Calculated properties

| Crystal | Case | Functional | Remark | Result |
|---|---|---|---|---|
| an O vacancy near the interface of Al2O3 on GaN(0001) | 3.6 Å into the amorphous Al2O3 from interface 1, the Ga face, (0001), of GaN against Al2O3, at a site bonded to 3 Al | HSE06 | one site in one model; a metastable level; this method missed its lab check | (+1/0) charge transition level above the VBM of GaN 2.59 eV; (+1/0) charge transition level below the CBM of GaN 0.62 eV; ε(+1/0) − E_VBM, a-Al2O3 3.39 eV; (+1/0) charge transition level below the CBM of amorphous Al2O3 2.05 eV |
| O vacancy with added H near the interface of SiO2 on the polar faces of GaN | a-SiO2/GaN(0001) Ga-face, interface 1, 0.7 Å into the a-SiO2 | r²SCAN | one site in one model; a metastable level in HSE06; includes a wider rearrangement of the stack; the same calculation in HSE06 missed its lab check | (0/-1) charge transition level above the VBM of GaN 1.82 eV |
| interstitial H near the interface of Si3N4 on the polar faces of GaN | 5.4 Å into the GaN from interface 2, the N face, (000-1), of GaN against Si3N4, bonded to 1 Ga + 1 N at charge +1, bonded to 3 Ga at charge -1 | r²SCAN | one site in one model; a metastable level in HSE06; the H stays a proton, with its electrons on the stack's own atoms; the same calculation in HSE06 missed its lab check | (0/-1) charge transition level above the VBM of GaN 1.41 eV |
| vacant N site close to the coherent, pseudomorphic Al0.25Ga0.75N/GaN(0001) interface | d = 6.0 Å into Al0.25Ga0.75N from interface 1, (0001) Ga-face of GaN abutting Al0.25Ga0.75N, NN: 1 Al + 3 Ga | HSE06 | one site in one model; a metastable level; this method missed its lab check | (+3/+2) charge transition level above the VBM of GaN 0.74 eV; (+3/+2) charge transition level below the CBM of GaN 2.48 eV; (+3/+2) charge transition level above the VBM of Al0.25Ga0.75N 0.89 eV; (+3/+2) charge transition level below the CBM of Al0.25Ga0.75N 2.82 eV; (+2/+1) charge transition level above the VBM of GaN 0.51 eV; (+2/+1) charge transition level below the CBM of GaN 2.70 eV |